Calculated properties

Nb<sub>5</sub>Bi (Cmmm) was studied in PET-MAD-S 1.6 (machine-learned potential), where its lowest optical-branch frequency at the BZ center (negative for an imaginary mode) equals 67.61 cm^-1.
Within GGA-PBEsol, Y<sub>4</sub>RuCu<sub>3</sub> (P4/mmm) is found to have a lowest optical-branch frequency at the BZ center (negative for an imaginary mode) of 55.13 cm^-1.